Calculated properties

[r2SCAN+rVV10//rev-vdW-DF2] surface-bound HI on (210)-oriented HfSi (silicon termination, axial lengths b < c < a) (remark: the same calculation in rev-vdW-DF2 missed its lab check on binding energies): harmonic free energy of adsorption at 10 Pa (200 °C) = 0.31 eV, harmonic free energy of adsorption at 10 Pa (300 °C) = 0.53 eV, harmonic free energy of adsorption at 10 Pa (400 °C) = 0.75 eV
[r2SCAN+rVV10//rev-vdW-DF2] CH₃NCH₂ on N/Ti-terminated TiN(100) (remark: the same calculation in rev-vdW-DF2 missed its lab check on binding energies): harmonic free energy of adsorption at 10 Pa (200 °C) = 0.09 eV, harmonic free energy of adsorption at 10 Pa (300 °C) = 0.34 eV, harmonic free energy of adsorption at 10 Pa (400 °C) = 0.59 eV
[rev-vdW-DF2] CH3CH2I adsorbed on Mo(110) (remark: this method missed its lab check on binding energies): harmonic free energy of adsorption at 10 Pa (200 °C) = -0.21 eV, harmonic free energy of adsorption at 10 Pa (300 °C) = 0.04 eV, harmonic free energy of adsorption at 10 Pa (400 °C) = 0.27 eV
[r2SCAN+rVV10//rev-vdW-DF2] BH₂Cl/Co(0001) (remark: the same calculation in rev-vdW-DF2 missed its lab check on binding energies): harmonic free energy of adsorption at 10 Pa (200 °C) = -0.94 eV, harmonic free energy of adsorption at 10 Pa (300 °C) = -0.68 eV, harmonic free energy of adsorption at 10 Pa (400 °C) = -0.43 eV
[rev-vdW-DF2] atomic I adsorbed on Si-terminated C54-TiSi2(111) (remark: this method missed its lab check on binding energies): harmonic free energy of adsorption at 10 Pa (200 °C) = -1.48 eV, harmonic free energy of adsorption at 10 Pa (300 °C) = -1.28 eV, harmonic free energy of adsorption at 10 Pa (400 °C) = -1.08 eV
[optB88-vdW//rev-vdW-DF2] HCN adsorbed on tetragonal MoSi₂(110) with mixed Mo/Si termination (remark: the same calculation in rev-vdW-DF2 missed its lab check on binding energies): harmonic free energy of adsorption at 10 Pa (200 °C) = -0.85 eV, harmonic free energy of adsorption at 10 Pa (300 °C) = -0.58 eV, harmonic free energy of adsorption at 10 Pa (400 °C) = -0.32 eV
[r2SCAN+rVV10//rev-vdW-DF2] SiFI3 adsorbed on Ru/Si-terminated CsCl-type RuSi(110) (remark: the same calculation in rev-vdW-DF2 missed its lab check on binding energies; some starts fell apart, so it may be short-lived): harmonic free energy of adsorption at 10 Pa (200 °C) = 0.14 eV, harmonic free energy of adsorption at 10 Pa (300 °C) = 0.41 eV, harmonic free energy of adsorption at 10 Pa (400 °C) = 0.68 eV
[rev-vdW-DF2] CH₂CHCHCO/Rh(111) (remark: this method missed its lab check on binding energies): harmonic free energy of adsorption at 10 Pa (200 °C) = -1.50 eV, harmonic free energy of adsorption at 10 Pa (300 °C) = -1.19 eV, harmonic free energy of adsorption at 10 Pa (400 °C) = -0.88 eV
[optB88-vdW//rev-vdW-DF2] PhEt adsorbed on Ru(10-15), PhEt: ethylbenzene (remark: the same calculation in rev-vdW-DF2 missed its lab check on binding energies): harmonic free energy of adsorption at 10 Pa (200 °C) = -1.19 eV, harmonic free energy of adsorption at 10 Pa (300 °C) = -0.91 eV, harmonic free energy of adsorption at 10 Pa (400 °C) = -0.62 eV
[r2SCAN+rVV10//rev-vdW-DF2] cyclo[CH₂CH₂CH₂CH₂CHCH] adsorbate on the Al-terminated (110) surface of Al₃Ti (remark: the same calculation in rev-vdW-DF2 missed its lab check on binding energies): harmonic free energy of adsorption at 10 Pa (200 °C) = 0.60 eV, harmonic free energy of adsorption at 10 Pa (300 °C) = 0.84 eV, harmonic free energy of adsorption at 10 Pa (400 °C) = 1.07 eV
[optB88-vdW//rev-vdW-DF2] Al(hfac)(CH3)2 adsorbed on Cu(111), hfac: hexafluoroacetylacetonate (remark: the same calculation in rev-vdW-DF2 missed its lab check on binding energies): harmonic free energy of adsorption at 10 Pa (200 °C) = 0.53 eV, harmonic free energy of adsorption at 10 Pa (300 °C) = 0.80 eV, harmonic free energy of adsorption at 10 Pa (400 °C) = 1.07 eV
[RPBE//rev-vdW-DF2] AlCl on Al/Sc-terminated Al₃Sc(111) (remark: the same calculation in rev-vdW-DF2 missed its lab check on binding energies): harmonic free energy of adsorption at 10 Pa (200 °C) = -0.63 eV, harmonic free energy of adsorption at 10 Pa (300 °C) = -0.40 eV, harmonic free energy of adsorption at 10 Pa (400 °C) = -0.17 eV
[optB88-vdW//rev-vdW-DF2] cyclo[CH(SiH3)CHCHCHCH] adsorbed on Si-terminated Mo3Si(110) (remark: the same calculation in rev-vdW-DF2 missed its lab check on binding energies): harmonic free energy of adsorption at 10 Pa (200 °C) = -0.39 eV, harmonic free energy of adsorption at 10 Pa (300 °C) = -0.08 eV, harmonic free energy of adsorption at 10 Pa (400 °C) = 0.22 eV
[optB88-vdW//rev-vdW-DF2] Ti(CH₃)Cl₃ adsorbed on Al-terminated γ-TiAl(110) (remark: the same calculation in rev-vdW-DF2 missed its lab check on binding energies): harmonic free energy of adsorption at 10 Pa (200 °C) = -0.91 eV, harmonic free energy of adsorption at 10 Pa (300 °C) = -0.62 eV, harmonic free energy of adsorption at 10 Pa (400 °C) = -0.32 eV
[optB88-vdW//rev-vdW-DF2] Rh(CH₂CHCH₂)(CO)₂ on Al/Rh-terminated RhAl(110) (remark: the same calculation in rev-vdW-DF2 missed its lab check on binding energies): harmonic free energy of adsorption at 10 Pa (200 °C) = -1.42 eV, harmonic free energy of adsorption at 10 Pa (300 °C) = -1.13 eV, harmonic free energy of adsorption at 10 Pa (400 °C) = -0.83 eV
[RPBE//rev-vdW-DF2] AlH(CH₃)₂/Al₃Ta(110) (Al-terminated) (remark: the same calculation in rev-vdW-DF2 missed its lab check on binding energies): harmonic free energy of adsorption at 10 Pa (200 °C) = 0.41 eV, harmonic free energy of adsorption at 10 Pa (300 °C) = 0.69 eV, harmonic free energy of adsorption at 10 Pa (400 °C) = 0.97 eV